DFT results

r2SCAN's bands with HSE06's correction to the gap (with spin-orbit coupling) gives PdCuSbS3 (space group P2_12_12_1, orthorhombic) (temperature: 600, carriers: holes, doping: 19) a calculated band gap in the presence of spin-orbit coupling of 1.24 eV.
HSE06 hybrid DFT predicts that Ga11O15N (space group P1, triclinic) has a calculated band gap in the presence of spin-orbit coupling of 3.49 eV, a mass density of 6.07 g/cm³ and an energy relative to competing phases of 46 meV atom⁻¹.
HSE06 (with r2SCAN's spin-orbit coupling added) gives BaTe3 (barium tritelluride) (space group P-42_1m, tetragonal) (gap: HSE06, wavelength: 589, thickness: 500) a calculated band gap in the presence of spin-orbit coupling of 1.40 eV and a calculated band gap indirectness with SOC (E_dir − E_g) of 0.05 eV.
HSE06 hybrid DFT gives Cd7CaO8 (space group P-6m2, hexagonal) a calculated band gap in the presence of spin-orbit coupling of 1.33 eV, a mass density of 6.42 g/cm³ and an energy relative to competing phases of 19 meV atom⁻¹.
HSE06 hybrid DFT gives Ga10CaO16 (space group R3m, rhombohedral) a calculated band gap in the presence of spin-orbit coupling of 3.75 eV.
r2SCAN's bands with HSE06's correction to the gap (with spin-orbit coupling) predicts that ZnMg2As2 (space group P3m1, trigonal) (temperature: 900, carriers: electrons, doping: 19) has a calculated band gap in the presence of spin-orbit coupling of 1.08 eV.
HSE06 (with r2SCAN's spin-orbit coupling added) predicts that HfPbLi2F8 (space group I-4, tetragonal) (gap: HSE06, wavelength: 589, thickness: 500) has a calculated band gap in the presence of spin-orbit coupling of 6.58 eV and a calculated band gap indirectness with SOC (E_dir − E_g) of 0.05 eV.
r2SCAN's bands with HSE06's correction to the gap (with spin-orbit coupling) predicts that ZrCu2Se3 (space group C2/m, monoclinic) (temperature: 600, carriers: electrons, doping: 19) has a calculated band gap in the presence of spin-orbit coupling of 0.96 eV.